Nb2O5 (amorphous), reaction Nb-O + NH3 → Nb-NH2 + H-O of one molecule with one Nb-O bond, at one 1.86 Å bond picked for a low product, with the attacked Nb bonded to 5 O, and the leaving O to 2 Nb at an angle of 110° to the bond, with the molecule beside it, before it reacts by r2SCAN+rVV10 (remark: a learned potential made the glass; other bonds change too) → Nb(attacked)–O(leaving) distance 1.86 Å, interatomic distance from the attacked Nb center to the N of the reacting molecule 2.19 Å, N–H distance (N from the molecule, H the transferred atom) 1.03 Å, O(leaving)–H(transferred) distance 2.65 Å